Relaxed structures from a DFT study of Si on Hf's site near the interface of HfO2 on Si(001)

They can include metastable forms and reference structures, such as a clean host or a free molecule. Learned potentials proposed many of the starting structures, and made any amorphous part.

A periodic cell (H4Hf38O90Si105), relaxed in r2SCAN:
237
Lattice="10.8885 0 0 0 10.8885 0 -0.3885 -0.5417 31.6355" pbc="T T T"
O 1.298 9.362 0.174
O 1.187 4.177 0.274
Si 7.628 8.394 0.349
Si 0.114 10.475 0.392
Si 5.328 10.718 0.432
Si 2.387 3.082 0.523
Si 10.851 5.204 0.644
Si 7.426 3.175 0.72
Si 5.806 4.968 0.721
Si 2.36 8.221 0.674
Si 1.212 1.313 1.649
Si 9.301 9.469 1.694
Si 6.524 1.332 1.834
Si 9.291 4.017 1.903
Si 3.96 4.09 1.924
Si 6.692 6.794 1.869
Si 3.904 9.49 1.869
Si 1.126 6.746 1.969
Si 7.996 -0.029 3.106
Si 10.713 2.595 3.126
Si 2.528 0.009 3.155
Si 5.273 8.113 3.208
Si 10.611 8.144 3.197
Si 5.207 2.645 3.276
Si 2.575 5.432 3.262
Si 8.039 5.462 3.273
Si 9.351 1.288 4.528
Si 1.184 3.998 4.515
Si 1.148 9.51 4.509
Si 6.656 9.496 4.516
Si 3.865 1.292 4.612
Si 6.625 4.048 4.559
Si 3.911 6.787 4.608
Si 9.376 6.781 4.642
Si 5.283 -0.066 5.907
Si 10.694 -0.055 5.914
Si 2.521 2.673 5.935
Si 8.002 2.669 5.893
Si 5.266 5.395 5.938
Si 10.754 5.376 5.915
Si 2.516 8.149 5.904
Si 7.982 8.145 5.931
Si 1.168 1.305 7.275
Si 6.643 1.301 7.273
Si 3.902 4.024 7.296
Si 9.372 4.022 7.255
Si 1.206 6.745 7.29
Si 6.636 6.765 7.275
Si 3.912 9.47 7.263
Si 9.352 9.474 7.302
Si 2.555 -0.053 8.605
Si 5.278 2.654 8.642
Si 10.718 2.67 8.634
Si 8.017 5.396 8.599
Si 5.262 8.102 8.63
Si 10.715 8.096 8.647
Si 7.993 -0.059 8.662
Si 2.56 5.386 8.671
Si 3.9 1.28 9.996
Si 9.377 1.311 9.998
Si 1.189 4.006 10.024
Si 6.669 4.041 9.958
Si 3.949 6.733 10.019
Si 9.361 6.718 10.008
Si 6.611 9.45 10.01
Si 1.222 9.466 9.97
Si -0.119 -0.05 11.327
Si 8.028 2.702 11.325
Si 2.582 8.114 11.337
Si 5.24 -0.081 11.373
Si 2.555 2.63 11.38
Si 5.321 5.352 11.362
Si 10.723 5.367 11.389
Si 7.96 8.05 11.354
Si 6.615 1.368 12.618
Si 9.37 9.455 12.586
Si 3.964 3.972 12.705
Si 1.257 6.736 12.683
Si 1.216 1.267 12.785
Si 9.37 4.004 12.777
Si 6.642 6.68 12.794
Si 3.898 9.431 12.778
Si 8.01 -0.007 13.834
Si -0.161 8.112 13.939
Si 2.654 5.369 14.031
Si 5.301 2.623 14.115
Si -0.121 2.663 14.144
Si 5.243 8.034 14.133
Si 2.566 -0.094 14.192
Si 8.007 5.314 14.195
Si 6.708 9.529 15.178
Si 9.281 1.256 15.334
Si 1.335 4.036 15.438
Si 9.515 6.707 15.365
Si 1.141 9.365 15.45
Si 4.021 1.209 15.552
Si 6.608 3.951 15.598
Si 3.922 6.652 15.585
Si 8.181 8.273 16.414
Si 10.349 10.527 16.618
Si 0.381 5.801 16.66
Si 2.019 7.554 16.657
Si 5.607 -0.09 16.814
Si 7.714 2.239 16.797
Si 2.902 2.865 16.787
Si 5.088 5.101 17.044
O 9.199 9.402 17.25
O 7.092 7.522 17.32
O 6.704 1.035 17.355
O 3.989 3.913 17.524
H 8.406 2.789 17.992
O 5.1 9.81 18.046
O 10.606 0.307 18.103
O 2.218 2.176 18.082
H 2.24 7.942 18.071
O -0.001 5.34 18.163
O 5.631 5.701 18.462
Hf 5.97 7.864 18.922
Hf 9.24 10.156 19.392
Hf 1.083 1.352 19.469
O 7.689 8.911 19.501
O 3.988 7.918 19.673
O 1.805 10.27 19.671
O 10.595 2.764 19.765
O 8.608 6.033 19.797
O 4.404 1.089 19.855
Hf 10.175 4.772 19.904
Hf 3.837 10.034 19.898
O 6.04 2.989 19.998
O 8.036 0.689 20.166
Hf 3.978 3.176 20.273
O 2.565 4.65 20.467
Hf 6.843 4.832 20.492
O 10.081 8.728 20.473
O 8.564 3.715 20.637
O 6.467 6.928 20.571
O 10.573 0.355 20.823
O 2.153 2.194 20.942
O 5.663 9.875 20.864
Hf 6.175 1.056 21.004
Hf 8.357 7.613 21.044
O 4.87 4.96 21.16
Hf 3.423 6.586 21.186
Hf 9.292 1.989 21.394
O 0.371 5.345 21.456
O 1.589 7.732 21.648
Hf 1.016 9.695 21.587
O 3.09 10.267 21.781
O 4.394 2.626 22.216
Hf 1.627 3.881 22.217
O 7.457 2.016 22.294
O 9.217 6.357 22.407
O 4.399 7.649 22.439
O -0.216 2.868 22.59
O 6.964 4.796 22.555
O 7.268 7.78 22.818
Hf 5.709 9.054 22.893
O 5.422 0.393 23
O 3.114 5.301 22.957
Hf 0.195 6.831 23.008
O 10.205 8.978 23.045
O 7.601 10.178 23.177
Hf 3.398 0.826 23.276
O 1.233 -0.139 23.38
Hf 5.116 4.329 23.367
O 9.499 0.691 23.476
O 2.125 2.386 23.591
Si 9.105 9.977 23.757
O 0.857 5.112 24.001
Hf 7.834 6.091 23.958
Hf 7.175 1.312 24.189
Hf 0.354 1.604 24.174
O 1.618 7.706 24.372
O 3.372 10.018 24.448
O 5.753 5.927 24.514
O 6.042 2.919 24.618
O 9.951 6.731 24.798
O 5.421 8.718 24.847
Hf 2.644 5.979 24.943
O 3.725 4.234 25.158
O 8.546 4.538 25.194
O 4.035 1.303 25.339
Hf 1.592 9.55 25.328
O 9.01 9.695 25.362
O 0.375 2.997 25.587
O 6.494 0.183 25.731
O 8.424 1.726 25.749
O 7.648 7.169 25.734
Hf 10.522 4.903 25.771
O 0.843 0.502 25.857
Hf 4.668 10.282 26.015
Hf 5.704 7.205 26.186
O 3.658 6.94 26.415
Hf 4.311 2.917 26.461
O 1.432 5.724 26.54
Hf 9.394 7.862 26.476
Hf 7.791 3.393 26.785
O 0.322 8.746 26.766
O 5.907 4.232 26.904
O 2.921 9.503 26.918
Hf 7.917 -0.005 27.211
O 5.958 9.038 27.23
O 9.79 3.535 27.333
Hf 0.436 1.932 27.414
O 2.464 2.812 27.426
O 9.86 6.127 27.466
O 9.778 0.611 27.841
O 6.997 1.784 27.904
O 4.402 0.42 27.961
O 8.82 9.065 28.01
Hf 2.361 6.809 28.134
O 6.125 6.719 28.173
O 1.354 0.316 28.63
O 7.838 4.378 28.733
O 3.66 5.387 28.682
Hf -0.168 9.821 28.666
O 4.712 2.998 28.796
Hf 5.851 4.869 28.888
Hf 3.009 10.004 28.896
Hf 10.057 4.76 29.005
O 6.866 -0.393 29.125
O 0.479 3.111 29.132
O 1.529 8.561 29.055
Hf 2.463 3.753 29.196
O 1.176 5.518 29.164
Hf 6.19 8.511 29.209
Hf 5.61 1.208 29.275
O 4.187 8.395 29.284
O 7.485 7.42 30.45
O 10.116 10.216 30.52
O 4.401 -0.028 30.645
O 2.753 2.468 30.723
O 5.317 4.866 30.807
H 7.233 2.294 30.87
O 9.758 5.173 30.926
H 2.613 7 31.152
O 6.044 9.021 31.569

A periodic cell (H4Hf38O90Si105), relaxed in r2SCAN:
237
Lattice="10.8885 0 0 0 10.8885 0 -0.3885 -0.5417 31.6355" pbc="T T T"
O 1.287 9.358 0.11
O 1.161 4.147 0.269
Si 7.588 8.375 0.317
Si 0.107 10.478 0.361
Si 5.275 10.688 0.388
Si 2.377 3.071 0.513
Si 10.843 5.191 0.646
Si 7.412 3.167 0.706
Si 5.787 4.957 0.708
Si 2.336 8.223 0.659
Si 1.201 1.306 1.644
Si 9.278 9.467 1.653
Si 6.488 1.319 1.794
Si 9.272 4.014 1.9
Si 3.941 4.092 1.917
Si 6.67 6.786 1.857
Si 3.873 9.489 1.867
Si 1.11 6.746 1.962
Si 7.975 -0.029 3.077
Si 10.702 2.596 3.122
Si 2.51 0.013 3.16
Si 5.259 8.116 3.199
Si 10.588 8.151 3.18
Si 5.191 2.642 3.261
Si 2.565 5.441 3.26
Si 8.024 5.464 3.269
Si 9.331 1.291 4.514
Si 1.172 4.006 4.514
Si 1.127 9.514 4.506
Si 6.643 9.503 4.508
Si 3.852 1.302 4.612
Si 6.609 4.049 4.552
Si 3.899 6.796 4.609
Si 9.359 6.791 4.637
Si 5.276 -0.053 5.906
Si 10.678 -0.043 5.911
Si 2.512 2.688 5.941
Si 7.993 2.679 5.889
Si 5.258 5.405 5.939
Si 10.744 5.391 5.915
Si 2.505 8.162 5.906
Si 7.971 8.159 5.933
Si 1.155 1.319 7.28
Si 6.635 1.318 7.277
Si 3.896 4.043 7.306
Si 9.363 4.037 7.258
Si 1.198 6.762 7.296
Si 6.627 6.78 7.284
Si 3.903 9.488 7.267
Si 9.342 9.492 7.308
Si 2.55 -0.032 8.615
Si 10.712 2.692 8.645
Si 8.016 5.415 8.61
Si 5.253 8.124 8.641
Si 7.989 -0.034 8.672
Si 5.278 2.677 8.652
Si 2.558 5.412 8.682
Si 10.712 8.12 8.655
Si 3.896 1.308 10.007
Si 9.369 1.338 10.018
Si 1.188 4.031 10.034
Si 6.669 4.065 9.977
Si 9.363 6.742 10.021
Si 3.94 6.764 10.043
Si 1.22 9.489 9.988
Si 6.607 9.477 10.021
Si -0.117 -0.02 11.344
Si 5.241 -0.047 11.386
Si 2.561 2.667 11.396
Si 8.029 2.737 11.359
Si 5.324 5.386 11.38
Si 10.738 5.401 11.408
Si 2.574 8.144 11.375
Si 7.96 8.078 11.363
Si 6.605 1.402 12.648
Si 9.376 9.476 12.598
Si 3.967 4.016 12.731
Si 1.263 6.755 12.739
Si 1.22 1.309 12.799
Si 9.386 4.052 12.802
Si 6.646 6.716 12.814
Si 3.902 9.475 12.803
Si 8.013 0.016 13.837
Si 10.71 8.131 13.979
Si 2.692 5.407 14.102
Si 2.573 -0.036 14.213
Si -0.094 2.719 14.168
Si 5.299 2.681 14.152
Si 8.024 5.366 14.223
Si 5.245 8.07 14.156
Si 6.708 9.562 15.191
Si 9.285 1.308 15.307
Si 1.155 9.398 15.444
Si 1.357 4.082 15.508
Si 9.491 6.761 15.452
Si 3.999 1.294 15.598
Si 6.634 4.009 15.625
Si 3.97 6.707 15.666
Si 8.16 8.353 16.501
Si 10.382 10.602 16.573
Si 0.389 5.847 16.718
Si 2.032 7.606 16.685
Si 5.601 -0.023 16.787
Si 7.737 2.281 16.797
Si 2.951 2.97 16.912
Si 5.209 5.195 17.149
O 9.207 9.519 17.235
O 6.702 1.092 17.348
O 4.077 4.021 17.594
O 7.133 7.76 17.565
O -0.204 0.418 18.026
H 8.44 2.813 17.991
O 5.078 9.896 18.013
H 2.232 8.033 18.091
O 0.076 5.338 18.214
O 2.382 2.355 18.313
O 5.835 5.725 18.567
Hf 6.116 8.014 19.26
Hf 9.337 10.235 19.337
Hf 1.068 1.378 19.499
O 1.786 10.281 19.595
O 4.053 7.88 19.653
Hf 3.76 10.017 19.704
O 4.344 1.07 19.827
O 10.613 2.783 19.754
O 8.781 6.176 19.822
O 7.837 9.02 19.797
O 8.079 0.783 20.043
O 5.976 3.003 19.992
Hf 10.226 4.794 19.963
O 10.327 8.712 20.104
Hf 3.928 3.159 20.191
O 2.543 4.59 20.403
Hf 6.882 4.926 20.477
O 8.548 3.773 20.591
O 5.607 9.765 20.709
O 10.539 0.342 20.791
Hf 6.201 1.063 20.795
O 6.704 6.998 20.839
O 2.138 1.974 21.084
O 4.887 4.987 21.095
Hf 3.383 6.506 21.102
Hf 8.715 7.698 21.178
Hf 9.23 2.007 21.41
O 0.487 5.321 21.484
O 1.693 7.627 21.55
Hf 0.922 9.503 21.476
O 3.158 10.063 21.711
O 7.278 2.07 22.152
O 3.978 2.908 22.264
Hf 1.713 3.8 22.281
O 9.22 6.088 22.414
O 4.427 7.55 22.398
O -0.157 2.899 22.483
O 10.297 8.542 22.537
O 5.145 0.661 22.603
O 6.941 4.754 22.557
Hf 4.971 9.352 22.693
O 3.1 5.378 22.935
Hf 0.231 6.738 22.979
Hf 3.208 0.955 23.067
O 7.725 7.879 23.214
O 7.091 10.278 23.208
O 1.161 -0.214 23.292
O 9.207 1.075 23.314
Hf 5.087 4.356 23.307
O 1.964 2.356 23.717
Hf 7.887 5.903 23.969
Hf 7.241 1.331 24.072
Hf 0.123 1.525 24.092
O 0.919 5.014 24.074
Si 7.4 9.08 24.239
O 3.548 9.895 24.209
O 1.633 7.687 24.32
O 5.956 2.888 24.535
O 5.743 5.926 24.491
O 5.799 8.752 24.686
O 9.973 6.648 24.811
Hf 2.641 5.969 24.915
O 3.719 4.232 25.125
O 3.907 1.225 25.201
O 8.583 4.427 25.219
Hf 1.558 9.56 25.197
O 8.418 9.475 25.438
O 0.231 2.906 25.531
O 6.398 0.313 25.728
O 0.79 0.472 25.768
O 8.417 1.649 25.777
Hf -0.316 4.85 25.776
O 7.651 6.982 25.798
Hf 4.662 10.279 25.918
Hf 5.707 7.074 26.206
Hf 4.337 2.843 26.3
O 3.67 6.982 26.365
Hf 9.386 7.765 26.49
O 0.196 8.85 26.535
O 1.468 5.704 26.563
Hf 7.842 3.31 26.839
O 2.878 9.553 26.757
O 5.94 4.129 26.883
O 5.85 8.944 27.143
Hf 7.898 -0.054 27.173
Hf 0.448 1.885 27.335
O 2.489 2.741 27.337
O 9.829 3.501 27.371
O 9.912 6.093 27.51
O 9.766 0.559 27.789
O 4.394 0.373 27.868
O 7.038 1.721 27.97
O 8.84 9.001 28.027
Hf 2.43 6.741 28.144
O 6.115 6.634 28.158
O 1.35 0.274 28.571
O 3.72 5.292 28.602
Hf -0.212 9.796 28.636
O 4.713 2.915 28.803
O 7.853 4.317 28.75
Hf 2.966 9.964 28.759
Hf 5.866 4.763 28.88
O 1.467 8.513 28.879
Hf 10.149 4.713 29.026
O 6.803 10.375 29.047
O 0.543 3.043 29.096
Hf 2.522 3.656 29.133
Hf 5.585 1.129 29.233
O 1.255 5.448 29.195
O 4.076 8.273 29.16
Hf 6.104 8.434 29.171
O 7.42 7.392 30.416
O 10.117 10.246 30.489
O 4.355 -0.121 30.563
O 2.759 2.436 30.724
O 5.295 4.843 30.788
H 7.225 2.289 30.857
O 9.766 5.166 30.92
H 2.606 7.003 31.144
O 5.975 8.974 31.528

A periodic cell (H4Hf38O90Si105), relaxed in r2SCAN:
237
Lattice="10.8885 0 0 0 10.8885 0 -0.3885 -0.5417 31.6355" pbc="T T T"
O 1.298 9.371 0.158
O 1.175 4.176 0.264
Si 7.608 8.399 0.339
Si 0.098 10.47 0.379
Si 5.303 10.713 0.428
Si 2.37 3.077 0.522
Si 10.836 5.2 0.636
Si 7.419 3.174 0.718
Si 5.801 4.968 0.711
Si 2.35 8.227 0.671
Si 1.193 1.313 1.646
Si 9.286 9.471 1.689
Si 6.508 1.334 1.827
Si 9.279 4.022 1.907
Si 3.948 4.097 1.914
Si 6.678 6.798 1.863
Si 3.889 9.494 1.877
Si 1.11 6.751 1.96
Si 7.985 -0.021 3.103
Si 10.704 2.602 3.129
Si 2.514 0.019 3.158
Si 5.265 8.12 3.21
Si 10.599 8.15 3.195
Si 5.196 2.655 3.272
Si 2.565 5.442 3.255
Si 8.029 5.472 3.274
Si 9.339 1.298 4.53
Si 1.177 4.01 4.516
Si 1.135 9.519 4.511
Si 6.647 9.507 4.519
Si 3.855 1.307 4.612
Si 6.614 4.059 4.56
Si 3.9 6.797 4.609
Si 9.364 6.793 4.646
Si 5.276 -0.049 5.909
Si 10.685 -0.041 5.918
Si 2.515 2.69 5.941
Si 7.995 2.684 5.896
Si 5.259 5.409 5.943
Si 10.748 5.391 5.919
Si 2.509 8.163 5.907
Si 7.975 8.16 5.938
Si 1.16 1.322 7.281
Si 6.636 1.319 7.279
Si 3.897 4.043 7.306
Si 9.366 4.038 7.261
Si 1.2 6.763 7.297
Si 6.628 6.783 7.285
Si 3.904 9.488 7.268
Si 9.345 9.492 7.31
Si 2.55 -0.031 8.614
Si 10.714 2.69 8.644
Si 8.016 5.416 8.608
Si 5.255 8.124 8.641
Si 7.988 -0.036 8.672
Si 5.277 2.675 8.652
Si 2.557 5.409 8.681
Si 10.712 8.118 8.656
Si 3.896 1.305 10.006
Si 9.373 1.335 10.013
Si 1.186 4.03 10.034
Si 6.669 4.064 9.971
Si 9.36 6.741 10.02
Si 3.942 6.76 10.037
Si 1.218 9.489 9.983
Si 6.607 9.475 10.021
Si -0.121 -0.026 11.343
Si 8.03 2.732 11.345
Si 5.239 -0.051 11.385
Si 2.558 2.661 11.392
Si 5.324 5.381 11.374
Si 10.729 5.396 11.404
Si 2.574 8.143 11.361
Si 7.958 8.075 11.364
Si 6.611 1.4 12.634
Si 9.369 9.474 12.601
Si 3.968 4.007 12.72
Si 1.256 6.761 12.716
Si 1.217 1.3 12.794
Si 9.376 4.042 12.797
Si 6.643 6.709 12.813
Si 3.898 9.464 12.796
Si 8.004 0.016 13.84
Si 10.709 8.127 13.972
Si 5.308 2.669 14.137
Si 2.682 5.41 14.063
Si 2.569 -0.05 14.205
Si -0.106 2.705 14.157
Si 8.013 5.351 14.223
Si 5.241 8.062 14.152
Si 6.697 9.56 15.193
Si 9.276 1.299 15.318
Si 9.492 6.744 15.435
Si 1.148 9.393 15.445
Si 1.356 4.081 15.458
Si 4.02 1.266 15.57
Si 6.616 3.997 15.632
Si 3.948 6.692 15.642
Si 8.153 8.331 16.473
Si 10.36 10.576 16.577
Si 0.399 5.834 16.69
Si 2.027 7.598 16.676
Si 5.596 -0.046 16.819
Si 7.721 2.27 16.805
Si 2.939 2.94 16.825
Si 5.152 5.172 17.137
O 9.194 9.482 17.241
O 6.701 1.072 17.362
O 7.079 7.694 17.475
O 4.035 3.977 17.592
O 10.645 0.378 18.042
H 8.425 2.808 17.998
O 2.272 2.243 18.125
H 2.232 8.002 18.087
O 5.084 9.874 18.063
O 0.098 5.326 18.193
O 5.737 5.746 18.558
Hf 6.035 8.014 19.134
Hf 9.32 10.238 19.352
Hf 1.075 1.395 19.452
O 7.802 8.991 19.642
O 1.779 10.292 19.612
O 10.546 2.746 19.684
O 8.733 6.076 19.692
O 4.005 7.922 19.691
O 4.392 1.095 19.865
Hf 10.243 4.732 19.916
Hf 3.774 10.053 19.853
O 6.042 3.025 19.957
O 8.067 0.773 20.079
Hf 3.996 3.21 20.219
O 10.283 8.712 20.2
O 2.602 4.672 20.435
Hf 6.869 4.888 20.479
O 8.579 3.794 20.682
O 10.545 0.359 20.818
O 6.669 7.022 20.755
O 5.651 9.788 20.758
Hf 6.219 1.044 20.874
O 2.168 2.209 20.895
Hf 8.655 7.593 20.958
O 4.903 5.007 21.136
Hf 3.396 6.571 21.186
Hf 9.234 2.021 21.447
O 0.456 5.33 21.453
Hf 0.958 9.639 21.516
O 1.594 7.702 21.66
O 3.007 10.287 21.754
O 7.28 2.078 22.184
O 4.273 2.719 22.226
Hf 1.719 3.812 22.229
O -0.085 2.896 22.434
O 9.186 6.197 22.373
O 4.468 7.666 22.382
O 6.955 4.783 22.559
O 9.968 8.709 22.693
Hf 5.727 9.07 22.812
O 5.401 0.342 22.884
O 3.136 5.352 22.957
Hf 0.203 6.71 22.996
O 7.655 10.299 22.951
O 7.563 7.955 23.124
Hf 3.431 0.825 23.216
O 0.941 -0.344 23.375
O 9.274 1.242 23.405
Hf 5.135 4.294 23.367
O 2.078 2.258 23.581
Si 8.647 9.184 23.573
O 0.889 5.037 24.018
Hf 7.853 5.941 23.992
Hf 7.295 1.289 24.112
Hf 0.237 1.526 24.098
O 1.564 7.657 24.363
O 3.289 10.064 24.411
O 5.752 5.944 24.479
O 6.13 2.919 24.593
O 9.923 6.643 24.77
O 5.39 8.73 24.771
Hf 2.651 5.956 24.938
O 3.723 4.199 25.129
O 8.956 9.39 25.126
O 8.566 4.436 25.166
O 4.099 1.306 25.293
Hf 1.516 9.532 25.282
O 0.312 2.923 25.53
O 6.529 0.104 25.61
O 0.778 0.468 25.821
O 8.399 1.64 25.844
Hf 10.54 4.832 25.767
O 7.635 7.001 25.806
Hf 4.648 10.296 25.954
Hf 5.691 7.225 26.15
O 3.659 6.907 26.412
Hf 4.283 2.894 26.462
O 1.434 5.676 26.535
Hf 9.369 7.785 26.483
O 0.264 8.736 26.744
Hf 7.754 3.34 26.771
O 5.87 4.201 26.893
O 2.905 9.477 26.86
Hf 7.815 0 27.222
O 5.961 9.057 27.19
O 9.767 3.485 27.32
Hf 0.383 1.879 27.367
O 2.425 2.779 27.391
O 9.874 6.062 27.459
O 9.724 0.563 27.84
O 4.363 0.407 27.924
O 6.896 1.763 27.893
O 8.758 9.039 27.956
Hf 2.334 6.756 28.125
O 6.079 6.716 28.152
O 1.309 0.271 28.588
Hf -0.222 9.792 28.643
O 7.81 4.343 28.705
O 3.634 5.352 28.683
O 4.655 2.984 28.792
Hf 2.963 9.957 28.827
Hf 5.823 4.862 28.863
Hf 10.037 4.7 28.999
O 1.499 8.514 29.013
O 6.813 -0.392 29.136
O 0.451 3.054 29.113
Hf 2.429 3.704 29.177
O 1.153 5.466 29.16
Hf 6.171 8.501 29.189
Hf 5.521 1.19 29.286
O 4.175 8.39 29.262
O 7.466 7.428 30.438
O 10.086 10.186 30.507
O 4.361 -0.039 30.645
O 2.73 2.442 30.719
O 5.332 4.858 30.792
H 7.227 2.297 30.869
O 9.732 5.148 30.914
H 2.61 7.007 31.151
O 6.017 9.016 31.562

A periodic cell (H4Hf38O90Si105), relaxed in r2SCAN:
237
Lattice="10.8885 0 0 0 10.8885 0 -0.3885 -0.5417 31.6355" pbc="T T T"
O 1.179 4.171 0.232
O 1.336 9.379 0.188
Si 7.611 8.409 0.341
Si 0.12 10.462 0.377
Si 2.401 3.1 0.472
Si 5.319 10.712 0.471
Si 10.856 5.21 0.609
Si 7.422 3.19 0.707
Si 5.808 4.991 0.684
Si 2.383 8.224 0.689
Si 1.218 1.327 1.613
Si 9.299 9.473 1.684
Si 6.526 1.348 1.835
Si 9.293 4.038 1.885
Si 3.961 4.109 1.891
Si 6.688 6.804 1.858
Si 3.908 9.491 1.906
Si 1.124 6.747 1.955
Si 8.002 -0.015 3.101
Si 10.719 2.61 3.104
Si 2.519 0.031 3.151
Si 5.283 8.116 3.224
Si 10.611 8.15 3.189
Si 5.201 2.669 3.264
Si 2.577 5.44 3.25
Si 8.04 5.477 3.264
Si 9.357 1.308 4.518
Si 1.184 4.011 4.509
Si 1.142 9.526 4.504
Si 6.661 9.514 4.52
Si 3.86 1.317 4.606
Si 6.621 4.068 4.553
Si 3.908 6.795 4.61
Si 9.372 6.798 4.64
Si 5.28 -0.043 5.903
Si 10.692 -0.036 5.913
Si 2.518 2.693 5.94
Si 8.002 2.688 5.886
Si 5.266 5.411 5.944
Si 10.753 5.393 5.913
Si 2.514 8.167 5.901
Si 7.984 8.164 5.937
Si 1.162 1.325 7.281
Si 6.639 1.325 7.272
Si 3.9 4.046 7.304
Si 9.367 4.043 7.257
Si 1.202 6.767 7.292
Si 6.632 6.789 7.283
Si 3.907 9.494 7.263
Si 9.35 9.499 7.308
Si 2.55 -0.031 8.613
Si 5.277 2.678 8.65
Si 10.711 2.693 8.642
Si 8.015 5.419 8.606
Si 5.255 8.128 8.637
Si 7.987 -0.032 8.667
Si 2.558 5.413 8.678
Si 10.713 8.121 8.653
Si 3.892 1.309 10.004
Si 9.366 1.339 10.012
Si 1.184 4.033 10.03
Si 6.664 4.07 9.971
Si 9.359 6.745 10.018
Si 3.94 6.765 10.034
Si 1.217 9.489 9.985
Si 6.604 9.481 10.017
Si -0.126 -0.022 11.34
Si 8.021 2.737 11.345
Si 5.231 -0.048 11.382
Si 2.55 2.662 11.393
Si 5.313 5.383 11.377
Si 10.727 5.398 11.402
Si 2.57 8.14 11.364
Si 7.953 8.079 11.359
Si 6.592 1.409 12.633
Si 9.364 9.478 12.595
Si 3.95 4.011 12.727
Si 1.253 6.754 12.723
Si 1.206 1.304 12.798
Si 9.375 4.043 12.794
Si 6.634 6.715 12.807
Si 3.889 9.47 12.794
Si 7.999 0.03 13.823
Si 10.709 8.131 13.964
Si 5.28 2.67 14.144
Si 2.659 5.394 14.092
Si 5.23 8.07 14.146
Si 2.552 -0.052 14.209
Si -0.114 2.707 14.171
Si 8.011 5.356 14.207
Si 6.695 9.573 15.167
Si 9.264 1.297 15.317
Si 9.498 6.741 15.415
Si 1.332 4.066 15.515
Si 1.132 9.393 15.454
Si 3.982 1.268 15.59
Si 6.614 4.002 15.606
Si 3.934 6.701 15.637
Si 8.141 8.317 16.428
Si 10.336 10.573 16.589
Si 0.361 5.831 16.729
Si 2.004 7.59 16.683
Si 5.584 -0.044 16.79
Si 7.706 2.279 16.795
Si 2.929 2.937 16.902
Si 5.159 5.178 17.097
O 9.175 9.467 17.215
O 6.662 1.096 17.339
O 7.008 7.592 17.3
O 4.05 3.995 17.569
H 8.399 2.828 17.988
O 5.067 9.872 18.026
O 10.598 0.386 18.055
H 2.213 8.008 18.087
O 0.012 5.346 18.228
O 2.376 2.321 18.315
O 5.738 5.726 18.53
Hf 6.027 7.919 19.015
O 7.731 8.921 19.424
Hf 9.222 10.192 19.35
Hf 1.031 1.357 19.474
O 3.989 7.899 19.638
O 1.765 10.286 19.555
O 10.587 2.788 19.813
O 8.58 6.075 19.791
Hf 3.763 9.986 19.797
O 8.044 0.864 19.949
O 4.338 1.064 19.982
Hf 10.114 4.814 19.97
O 5.983 2.999 20.062
Hf 3.923 3.165 20.217
O 10.201 8.69 20.201
O 2.486 4.532 20.513
Hf 6.857 4.929 20.478
O 8.515 3.724 20.691
O 6.546 7.058 20.722
O 10.518 0.339 20.774
Hf 6.238 1.004 20.841
O 5.609 9.81 20.756
O 2.086 1.952 21.103
O 4.824 5.037 21.078
Hf 3.411 6.635 21.203
Hf 8.446 7.817 21.189
Hf 9.25 1.961 21.399
O 0.364 5.256 21.532
Hf 0.866 9.549 21.466
O 1.56 7.628 21.593
O 2.977 10.061 21.691
O 8.043 9.786 21.921
O 4.083 2.823 22.245
O 7.368 1.915 22.294
Hf 1.648 3.799 22.297
O 9.155 6.259 22.36
O 4.449 7.706 22.408
O 6.889 4.835 22.543
O -0.237 2.803 22.607
O 10.128 8.739 22.719
O 5.285 0.443 22.832
Hf 3.208 0.834 22.811
Hf 5.839 9.095 22.796
O 3.061 5.409 22.944
Hf 0.154 6.761 22.968
O 7.329 7.78 23.091
O 1.09 -0.282 23.295
O 9.367 0.606 23.338
Hf 5.004 4.462 23.261
Si 8.822 9.887 23.479
O 2.048 2.243 23.713
O 0.873 5.039 24.044
Hf 7.832 6.009 23.966
Hf 0.224 1.45 24.124
Hf 6.825 1.353 24.16
O 7.241 10.24 24.158
O 1.578 7.727 24.354
O 5.843 3.097 24.484
O 5.685 5.979 24.529
O 3.211 -0.219 24.626
O 9.901 6.586 24.755
O 5.116 8.803 24.789
Hf 2.613 5.999 24.939
O 9.406 9.406 24.989
O 3.644 4.241 25.114
O 8.497 4.412 25.239
Hf 1.516 9.581 25.277
O 0.205 2.873 25.551
O 5.273 1.169 25.758
Hf 10.497 4.83 25.753
O 7.637 7.128 25.763
O 0.673 0.42 25.871
O 8.001 1.502 25.858
Hf 5.684 7.304 26.039
Hf 4.559 10.257 26.099
Hf 9.423 7.892 26.328
Hf 4.437 2.967 26.352
O 3.645 6.957 26.414
O 1.414 5.682 26.531
O 0.386 8.661 26.832
Hf 7.787 3.36 26.885
O 5.913 4.23 26.879
O 2.876 9.513 26.925
O 6.219 9.335 27.081
O 2.512 2.723 27.315
Hf 7.861 0.041 27.434
Hf 0.443 1.893 27.39
O 9.758 3.457 27.385
O 9.878 6.086 27.415
O 9.733 0.599 27.905
O 8.812 9.065 27.941
O 4.357 0.383 28.076
O 7.003 1.816 28.122
Hf 2.295 6.811 28.07
O 6.085 6.826 28.054
O 1.332 0.283 28.616
O 3.652 5.419 28.628
Hf -0.154 9.765 28.634
O 4.692 3.04 28.743
O 7.792 4.451 28.705
Hf 5.811 4.981 28.84
Hf 10.099 4.778 28.97
Hf 2.996 9.992 28.984
O 0.543 3.107 29.069
Hf 2.509 3.725 29.084
O 1.188 5.506 29.149
O 1.565 8.528 29.109
O 4.316 8.493 29.222
Hf 6.288 8.557 29.153
O 6.847 -0.337 29.268
Hf 5.507 1.266 29.375
O 7.463 7.438 30.429
O 10.116 10.13 30.492
O 4.32 -0.017 30.721
O 2.786 2.5 30.672
O 5.339 4.901 30.765
H 7.236 2.305 30.863
O 9.765 5.183 30.888
H 2.654 7.015 31.169
O 6.035 9.033 31.573
